Simulation summary

The neutral sulfur self-interstitial (S(i)) in GaIn3S4Te2 (Cm, monoclinic) (30-atom simulation cell) was studied in HSE06, where its D(E) averaged from about 0.4 eV below to about 0.4 eV above EF equals 0.005 states/eV per atom. Within GGA-PBEsol, Rh3Ca2P (R-3m, rhombohedral) is found to have a D(E) averaged from about 0.4 eV below to about 0.4 eV above EF of 0.505 states/eV per atom. Within r²SCAN, tin incorporated on the gallium sublattice (SnGa) (6-fold site) in Ga9Cu2Y3 (C2/m, monoclinic) (1 in every 18 substituted) is found to have a D(E) averaged from about 0.4 eV below to about 0.4 eV above EF of 0.291 states/eV per atom. Within GGA-PBEsol, Cu substituting for Ni in MgNiSi3 (C2/m) (1 in 10) is found to have a D(E) averaged from about 0.4 eV below to about 0.4 eV above EF of 0.251 states/eV per atom. Within r²SCAN, a neutral vacant strontium site (VSr) in Sr4Ba5 (I4/mmm, tetragonal) (27-atom simulation cell) is found to have a D(E) averaged from about 0.4 eV below to about 0.4 eV above EF of 1.459 states/eV per atom. Bismuth incorporated on the tin sublattice (Bi(Sn)) (6-fold site) in Sn6V6Gd (P6/mmm, hexagonal) (1 in every 18 substituted) was studied in r²SCAN, where its D(E) averaged from about 0.4 eV below to about 0.4 eV above EF equals 0.575 states/eV per atom, its spin polarisation of the electronic states near the Fermi level equals -4.77 %, its net spin magnetization integrated over the cell equals 20.79 μB and its largest local spin magnetic moment μ_spin equals 7.171 μB. In6Cu2CoNi6 (R-3, rhombohedral) was studied in LDA, where its D(E) averaged from about 0.4 eV below to about 0.4 eV above EF equals 0.766 states/eV per atom, its spin polarisation of the electronic states near the Fermi level equals -25.68 % and its largest local spin magnetic moment μ_spin equals 1.644 μB. SnAu8 (I4/mmm, tetragonal) was studied in PBEsol+D3(BJ), where its D(E) averaged from about 0.4 eV below to about 0.4 eV above EF equals 0.336 states/eV per atom. Within GGA-PBEsol, nickel incorporated on the iron sublattice (NiFe) in CuAl2-type FeGe2 (1 in every 8 substituted) is found to have a D(E) averaged from about 0.4 eV below to about 0.4 eV above EF of 0.543 states/eV per atom, a spin polarisation of the electronic states near the Fermi level of -26.00 %, a net spin magnetization integrated over the cell of 6.238 μB and a largest local spin magnetic moment μ_spin of 1.271 μB. Within vdW-DF2, V5InB2 (Immm) is found to have a D(E) averaged from about 0.4 eV below to about 0.4 eV above EF of 0.685 states/eV per atom. Within GGA-PBEsol, nickel incorporated on the cobalt sublattice (NiCo) in CuCoRhIr (P3m1, trigonal) (1 in every 9 substituted) is found to have a D(E) averaged from about 0.4 eV below to about 0.4 eV above EF of 1.052 states/eV per atom, a spin polarisation of the electronic states near the Fermi level of 1.49 %, a net spin magnetization integrated over the cell of 24.24 μB and a largest local spin magnetic moment μ_spin of 1.872 μB. Within HSE06, niobium incorporated on the titanium sublattice (NbTi) in ZnRhTi (P-3m1, trigonal) (1 in every 12 substituted) is found to have a D(E) averaged from about 0.4 eV below to about 0.4 eV above EF of 0.425 states/eV per atom.